DFT results

| crystal | space group | system | functional | remark | result |
|---|---|---|---|---|---|
| clean (001) surface of monoclinic HfO$_2$ | - | ordered monolayer of the amine C8H19N (R-NH2 → RNH2*, R = octyl) | rev-vdW-DF2 | this kind of calculation missed its lab check; at one density or more, includes a rearrangement of the surface | most favorable packing density by energy per molecule (2.53 or 3.79) 2.53 molecules/nm² |
| clean Ru(0001) compared with amorphous HfO$_2$ with an OH density of 6.7 nm⁻² | - | initial uptake of HfI4 after the inhibitor trimethoxy(propyl)silane (100 Pa; a layer with a one-molecule gap in each cell wherever it stays), p$_{precursor}$ = 10 Pa | transition-state theory on r2SCAN+rVV10 (no better than guessing on published processes) | this method missed its lab check on sticking probabilities; first steps on ideal surfaces, not a film's selectivity; one patch of a glass that a learned potential made; the limits are for a further step that takes 1 s or no time; this approach missed its lab check on selectivity; uptake on Ru(0001) may be too high | lower limit of log_10[R$_{uptake}$(Ru(0001))/R$_{uptake}$(HfO$_2$)] at 150 °C 0.0; upper limit of log10 of the uptake rate on Ru(0001) over that on HfO$_2$ at 150 °C 3.1 |
| zinc blende Al0.67Sc0.33N with Lu on 16.7% of the cation sites | - | stress-free, one quasi-random Al24Sc16Lu8N48 cell | r2SCAN+rVV10 | - | effective coordination number of Al 4.0; mean bond length at Al sites 1.926 Å; effective coordination number of Sc 4.0; mean bond length at Sc sites 2.084 Å; effective coordination number of Lu 4.0; mean bond length at Lu sites 2.160 Å |
| Si2H6 adsorbed on bare AlN(10-10) | - | coverage 1.08 per nm², intact | ωB97M-V//r2SCAN+rVV10 | not checked against measurements; at best metastable, as a reacted form is lower in r2SCAN+rVV10 | binding energy to the surface (negative if bound) -0.88 eV |
| clean Ru(0001) | - | reaction MoO2Cl2 → MoOCl2* + O* at a full inhibitor layer of trimethoxy(propyl)silane (bound by Si(nPr)(OMe)3 → SiC6H15O3* + ½ H2; 1.9 per nm²), supercell area 1.57 nm², p$_{gas}$ = 10 Pa | transition-state theory on r2SCAN+rVV10 | not checked against measurements; from a constrained structure, not a true saddle; the adsorbed precursor is ionized, so this holds only at about one per cell; the inhibitors move aside, over an unknown barrier; the product can fall back, so it assumes a further step that takes 1 s; the top may be a constrained point on the way into the layer; with estimated vibrations | log10(net TOF / s⁻¹) at 250 °C, without competing reactions 4.2; log10(net TOF / s⁻¹) at 400 °C, without competing reactions 4.2; log10(net TOF / s⁻¹) at 550 °C, without competing reactions 3.1 |
| reaction Me-amd* → CH3NC(CH2)NCH3* + H* on Si-terminated CoSi2(111) | - | Me-amd: N,N'-dimethylacetamidinate | r2SCAN+rVV10//rev-vdW-DF2 | not checked against measurements | reaction energy with each species adsorbed separately 0.18 eV |
| gaseous Rh(CO)(PF3)⁺ | - | singlet, cation of: carbonyl(trifluorophosphine)rhodium | r2SCAN-D4//ωB97X-D3(BJ) | - | singlet-to-triplet electronic energy change 0.51 eV |
| rutile TiO2 | - | (100) film clamped to the lattice of RuO2, space group Pnn2, the ideal rutile cell's axes | PBEsol | the same calculation in PBEsol on the r2SCAN+rVV10 structure missed its lab check | electronic contribution to the permittivity along a 7.41; optical dielectric constant along the b axis 7.18; optical dielectric constant along the c axis 7.61 |
| gas-phase reaction ZrCl3(NEt2) → ZrCl3(NHEt) + C2H4 | - | - | CCSD(T)//PBE0-D3(BJ) | not checked against measurements | reaction enthalpy ΔH$_r$ at T = 298 K 84.0 kJ mol⁻¹ |
| amorphous InZnO_x (In/Zn = 1/5) | - | O atom (bonded to 1 In and 2 Zn; 3.96 Å from the defect) at an O vacancy (charge +2; the missing O was bonded to 3 In; nearest metals In at 2.1 Å, In at 2.3 Å, In at 2.9 Å, Zn at 2.9 Å and Zn at 3.1 Å) | r2SCAN | not checked against measurements; a learned potential made the glass; includes a lasting rearrangement of the glass; without the cell's charged background, about 0.2 eV higher per unit of positive charge; with the core hole its sign may differ | initial-state O 1s core-level shift (CLS) from the mean O binding energy in the defect-free film -0.72 eV; O 1s binding energy shift in the initial-state approximation, relative to the same atom without the defect -0.15 eV |
| amorphous InGaZnO4 (cooled at 3 K/ps) | - | O atom (of a hydroxyl; neighbours Ga at 2.00 Å (which has 5 O), In at 2.17 Å (6 O); H at 0.987 Å; 0.99 Å from the defect) at interstitial H (charge -1; as a hydroxyl; nearest metals Ga at 2.4 Å, In at 2.5 Å, In at 2.8 Å, In at 3.2 Å and Zn at 3.3 Å) | HSE06 ΔSCF on r2SCAN geometries | a learned potential made the glass; it may ionize in a larger cell; metals trap two of the electrons, and in HSE06 such forms are almost never as stable as charge +1; includes a lasting rearrangement of the glass; without the cell's charged background, about 0.2 eV higher per unit of positive charge | O 1s core-level binding energy shift relative to the O average in the defect-free film 0.74 eV |
| gas-phase dissociative electron attachment e⁻ + W(NtBu)(NMe2) → W(NMe2)⁻ + NtBu | - | - | r2SCAN-D4//ωB97X-D3(BJ) | not checked against measurements; a ground state's spin is unsure | thermochemical threshold at 0 K 5.02 eV |
| tetragonal (P42/nmc) HfO2 with Gd on 6.25% of the cation sites and Nb on 6.25% of the cation sites | - | stress-free, one quasi-random Hf28Gd2Nb2O64 cell | HSE06 on r2SCAN+rVV10 geometries | the same calculation in r2SCAN+rVV10 missed its lab check; the tetragonal cell is distorted, and is tetragonal only on average | energy relative to the polar orthorhombic Pca2_1 phase 40.2 meV per formula unit |
| otherwise hydrogen-saturated 2×1 silicon (001) surface | - | band of the bend of GeH bonded to Ge and two Si (2 modes per cell) at the reacting site after the step SiH3CH3(g) → SiH2CH3* + H* (at the two atoms of one dimer (bare Ge and bare Ge)), 2.4 nm² surface cell | rev-vdW-DF2 | the product may have lower forms | intensity-weighted band centre (harmonic) 539 cm-1 |
| corundum (Al$_2$O$_3$) | - | aluminum-site molybdenum (Mo$_{\mathrm{Al}}$), growth conditions chosen to minimise the dopant's formation energy, chemical potentials of 0 eV (Mo) and -3.51 eV (Al) referenced to the elements | r2SCAN with HSE06 band edges | an unsure finite-size correction; not checked against measurements | formation energy in the +3 charge state with the Fermi level at the valence band maximum -5.87 eV; formation energy in the -4 charge state with the Fermi level at the valence band maximum 33.06 eV; formation energy in the -5 charge state with the Fermi level at the valence band maximum 41.77 eV |
| thermal ALD cycle Ta(CH$_3$O)$_5$ → purge → Si$_3$H$_8$ → purge for TaSi$_2$ on the Si-terminated (10$\bar{1}$2) surface of TaSi$_2$ | - | doses: 10 Pa for 2 s then 100 Pa for 10 s, with 5 s purges | a mean-field microkinetic model on r2SCAN+rVV10//rev-vdW-DF2 (worse than guessing on published processes) | this model missed its lab check; growth from the precursor alone may be false; the model has no sink for the precursor's carbon, so any that stays limits growth; saturation is unsure, as dense layers rebuild the surface; no growth of TaSi2, with solid SiC favoured; that may be false, as this functional puts deposition too far uphill; not yet steady | net Si gain per ALD cycle at a substrate temperature of 400 °C 0.026 atoms/nm²; net Ta gain per ALD cycle at a substrate temperature of 400 °C 0.013 atoms/nm² |
| the transition state of the gas-phase silylation B(CH3)3 + Si2H6 → CH3B(CH3)SiH3 + SiH3CH3 | - | singlet path | ωB97X-D3(BJ) | - | magnitude of the imaginary wavenumber 305 cm-1; d(B–Si) of the additional bond between the reactants 2.26 Å; Mayer bond index of the additional B–Si bond joining the two reactants 0.36; q$_{Hirshfeld}$ (first reactant fragment) -0.05 e |
| thermal ALD of Ir on Ir(211) from Ir(acac)(CO)2, then O3, then H2 | - | doses: 10 Pa for 2 s then 100 Pa for 10 s then 100 Pa for 10 s, with 5 s purges, acac: acetylacetonate | a mean-field microkinetic model on r2SCAN+rVV10//rev-vdW-DF2 (worse than guessing on published processes) | this model missed its lab check; every site acts as a step edge in the model; the precursor already loosens a ligand as it lands; the model has no sink for the precursor's carbon, so any that stays limits growth; no growth of Ir; that may be false, as this functional puts deposition too far uphill | net Ir gain per ALD cycle at a substrate temperature of 100 °C 0.00 atoms/nm² |
| disordered RuO$_2$ on Ru(0001) with an OH density of 3.8 nm⁻² (ruthenium native-oxide model) | - | reaction Ru(tmm)(CO)3 → Ru(tmm)(CO)2* + CO (Ru(tmm)(CO)3 = tricarbonyl(trimethylenemethane)ruthenium), surface cell area 1.57 nm² | r2SCAN+rVV10 | one patch of a glass that a learned potential made; other bonds change too | d(Ru–O) of the new bond in the product 2.03 Å |
| 180° (100) domain wall of tetragonal PbTiO$_3$ | - | both lattice directions normal to the polar axis strained by -2% | r2SCAN+rVV10 | not checked against measurements | DW energy 327.2 mJ/m²; energy barrier for domain-wall motion by one step, per unit area 396.3 mJ/m²; field for barrierless sideways motion of the domain wall as a whole at T = 0 K 14 MV/cm; polarization change across the domain wall 228.9 μC cm⁻²; dilatation normal to the domain wall 4 pm; largest Bloch-like polar displacement in the wall 0.000 Å |
| C | Fd-3m | W on C's site | HSE06 | - | photoluminescence linewidth at room temperature for recombination of a conduction-band electron with the defect in charge state +1 0.32 eV |
| bare TiN(100) surface | - | reaction [C4H12NSi]* + Hf(NMe2)4 → NMe2* + [C4H12NSi]Hf(NMe2)3* (Hf(NMe2)4 = tetrakis(dimethylamido)hafnium) at a full inhibitor layer of bis(dimethylamino)dimethylsilane (bound by SiMe2(NMe2)2 → SiC4H12N* + C2H6N*; 1.1 per nm²), surface cell area 1.78 nm² | rev-vdW-DF2//r2SCAN+rVV10 | not checked against measurements; a higher saddle may lie on the way; an unconfirmed saddle; other bonds change too | E$_{TS}$ relative to the separated reactants 2.00 eV; transition-state energy relative to the adsorbed state 2.68 eV |
| reaction 5/2 [Al(N(CH3)2)3]2(g) + TiI4(g) → TiAl(s) + 4 Al(N(CH3)2)2I(g) + 7/2 HN(CH3)2(g) + 7/2 CH3NCH2(g) | - | - | RPBE//rev-vdW-DF2 | this method missed its lab check, putting depositions too far uphill | E$_{elec}$(products) − E$_{elec}$(reactants) 5.90 eV; ΔG at 200 °C with each gas at 1 bar -1.12 eV; ΔG at 300 °C with each gas at 1 bar -2.48 eV; ΔG at 400 °C with each gas at 1 bar -3.83 eV |
| MgO | Fm-3m | Mn on Mg's site, charge +2, 3 unpaired electrons, no free-carrier scattering, 1e20 defects/cm³ | PBEsol (partly with r2SCAN force constants) + T-matrix and Boltzmann transport | the same calculation in r2SCAN missed its lab check on dopants that give free carriers; the defect's scattering is probably a little low; leaves out scattering by the defect's spin or reorientation | phonon thermal conductivity at 200 K 66.6 W/(m K); phonon thermal conductivity at 400 K 33.3 W/(m K); phonon thermal conductivity at 600 K 21.7 W/(m K) |
| bond scission of adsorbed CH$_2$CH that gives CH$_2$C* and H* on platinum (111) | - | - | rev-vdW-DF2 | this method missed its lab check | activation energy (E$_a$) relative to the adsorbed reactant state 0.48 eV |
| amorphous Ga-Zn oxide (Ga:Zn = 1:2) | - | O vacancy (charge +1; the missing O was bonded to 4 Zn; nearest metals Zn at 1.7 Å, Zn at 1.7 Å, Zn at 2.2 Å, Zn at 3.2 Å and Zn at 3.3 Å) | r2SCAN | not checked against measurements; a learned potential made the glass; the structure isn't a minimum in HSE06; this form is never the stable one in HSE06 | standard deviation of the full EPR spectrum due to In, Ga and H hyperfine splittings 2.1 mT; standard deviation of the full EPR spectrum due to In, Ga and H hyperfine splittings excluding the largest-contributing nucleus 0.9 mT; participation ratio (PR) of the spin density as a fraction of a roughly 160-atom cell 0.053 |
| amorphous SiO2 with 4.1 OH per nm² | - | reaction O-Si(nPr)Cl2* + H2O → O-Si(nPr)Cl(OH)* + HCl (co-reactant's ligand exchange; following O-H* + Si(nPr)Cl3 → O-Si(nPr)Cl2* + HCl; the grafted Si is bonded to one O of the surface), 1.45 nm² cell | r2SCAN+rVV10 | not checked against measurements; one patch of a glass that a learned potential made | energy of adsorption before reaction, with negative values for bound states -0.58 eV; reaction energy ΔE, separated reactants → separated products -0.21 eV; reaction energy to the adsorbed product state, referenced to the separated reactants, before desorption -0.45 eV; ΔE$_{des}$ of the gaseous product 0.24 eV |
| zinc-blende AsGa | - | arsenic self-interstitial (As$_{\mathrm{i}}$), charge 0, spin 1/2, about Cs symmetry, nucleus: Ga with 5 As at 2.44 to 2.72 Å, 2.72 Å from the atom with the most spin, mean of 2 alike | r2SCAN on HSE06 geometries | the isotropic part lacks core polarization; in a test radical the isotropic part was over 25% off the all-electron value | A$_{iso}$(⁶⁹Ga) -77.3 MHz; anisotropic part (A∥ − a$_{iso}$)/2 of the ⁶⁹Ga hyperfine interaction -3.64 MHz |
| reaction Cu(hfac)2* → Cu(CF3C(O)CC(CF3)O)(hfac)* + H* on Al-terminated θ-CuAl2(001) precovered with 21.9 Cu per nm² | - | 1.83 nm² cell, hfac: hexafluoroacetylacetonate | harmonic transition-state theory on r2SCAN+rVV10//rev-vdW-DF2 | the same calculation in rev-vdW-DF2 missed its lab check on clean surfaces' barriers; the surface itself rearranges; the layer rearranges into a lower form than its reference; it may split as it lands; counts from the reactant's rearranged layer; the layer is metastable; may be too fast, as any rise to the separated fragments isn't counted | log10 of the rate constant of the forward reaction in s⁻¹ at 200 °C -2.9; log10 of the rate constant of the forward reaction in s⁻¹ at 300 °C -0.2; log10 of the rate constant of the forward reaction in s⁻¹ at 400 °C 1.6 |
| initially bare Ag(111), after adsorbing 1.2 Cl per nm² | - | reaction Cl(g) → Cl(surface), 0.86 nm² cell | RPBE//r2SCAN+rVV10 | r2SCAN+rVV10 missed its lab check | mean ΔE$_{rxn}$ from zero up to this coverage -2.48 eV |
| CuCl2(001) | - | reaction Cu(hfac)2* → Cu vacancy + Cu(hfac)2(g) at a top Cu atom (originally bonded to 4 Cl), 1.67 nm² cell | r2SCAN+rVV10 | not checked against measurements; a lower magnetic state may exist; its electronic state is in doubt | energy to desorb the etch product 1.21 eV |
| amorphous TiO$_2$ with 4.1 OH/nm² | - | reaction [C4H9O3P]H* + MoO2Cl2 → [C4H9O3P]MoO2Cl* + HCl at a full inhibitor layer of butylphosphonic acid (bound by BuPO3H2 + OH* → PC4H10O3* + H2O; 3.4 per nm²), supercell area 1.46 nm², p$_{gas}$ = 10 Pa | transition-state theory on HSE06-D3(BJ)//r2SCAN+rVV10 | not checked against measurements; from a constrained structure, not a true saddle; one patch of a glass that a learned potential made; the products lie above the transition state; with estimated vibrations | Arrhenius activation energy E$_a$ with the adsorbed state as initial state, T = 400 °C 0.36 eV; log10 of the forward rate constant from the adsorbed state (s⁻¹) at 400 °C 10.5; log10 of the reaction probability per impingement at T = 400 °C -4.2 |